We ran r2SCAN on Hf11TiN16 (Pm) and found that its orientationally averaged effective hole mass (harmonic average) is 0.653 m0.
When Hf2ZrSnS8 (No. 12) is calculated with LDA, the orientationally averaged effective hole mass (harmonic average) is 0.752 m0.
We ran vdW-DF2 on VSeSH (Pm) and found that its orientationally averaged effective hole mass (harmonic average) is 1.738 m0, its median ħω of optical transitions is 2.971 eV and its mixing energy relative to VSe2H and VS2H in the R3m structure is -2.01 meV per atom.
When ScIn2Ga2N5 (Cm) is calculated with r2SCAN (remark: doubtful), the orientationally averaged effective hole mass (harmonic average) is 0.543 m0.